Compound & Space group & Method & Remark & Heat of formation [eV per atom] & experiment \\
\hline
TiTaNb$_{4}$N$_{6}$ & P$\bar{6}$m2 & GAM & - & -0.56 & - \\
SiS$_{2}$F$_{5}$ & C2/m & GAM & doubtful: it includes the strain energy of another functional's geometry & -2.01 & - \\
SrCaO4 & C2 & DFT (LDA) & - & -2.45 & - \\
FePt$_{2}$Cd & P4/mmm & DFT-PBEsol & - & -0.26 & - \\
BaSbO3 & R-3 & r2SCAN+rVV10 & - & -2.28 & - \\
MgPb$_{4}$Te$_{3}$SSe & Cm & DFT-PBEsol & - & -0.53 & - \\
PbHg$_{2}$ZnTe$_{2}$S$_{2}$ & Pmm2 & rVV10 & - & -0.22 & - \\
TaNbMo$_{2}$C$_{2}$ & P3m1 & DFT-PBEsol & - & -0.41 & - \\
NaCd$_{2}$GaO$_{4}$ & I$\bar{4}$2m & RPA@r2SCAN & - & -1.64 & - \\
MgSeO4 & I-4 & MACE-MPA-0 (machine-learned potential) & - & -1.55 & MgSeO4 (phase not stated): formation enthalpy = -968.51 kJ/mol (298 K) \\
CsAlH$_{4}$ & F$\bar{4}$3m & RPA@r2SCAN & - & -0.29 & CsAlH4 (phase not stated): formation enthalpy = -164.8 kJ/mol (single crystal) \\
HfMo$_{2}$NbN$_{4}$ & Pmm2 & DFT-PBEsol & - & -1.01 & - \\
Ga$_{7}$N$_{2}$P$_{5}$ & R3m & r2SCAN+D4 & - & -0.37 & - \\
RbGeH3 & P21/m & DFT-HSE06 & - & -0.15 & - \\
Zr$_{4}$AgGa & I422 & DFT-HSE06 & - & -0.21 & - \\
KIn$_{3}$As$_{2}$Te$_{2}$ & P$\bar{4}$m2 & DFT-PBEsol & - & -0.36 & - \\